Calculations on AsAuKNaO<sub>4</sub> (I-4) with SCAN (remark: doubtful: it includes the strain energy of another functional's geometry) yield a formation energy per atom of -1.4 eV/atom. Calculations on a (110)-oriented surface of CrPt<sub>5</sub> (P4/mmm) (thickness t = 3.8 Å) with r2SCAN (remark: doubtful: the cells may differ in a second way, such as a distortion that only some of them made, so their differences needn't come from the stated change) yield a net spin moment of 0.4 μ_B/atom.